{"compound": "Ti0.5Re0.5", "space_group": "P63/mmc", "system": "random alloy", "method": "DFT-r2SCAN", "remark": "The cell didn't keep the structure that is given, since the atoms of one kind of site moved 0.41 Å together, its atoms lie 0.37 Å (rms) from their sites and it was strained by 11%, so its values are those of a distorted form", "formation energy [eV atom⁻¹]": -0.33}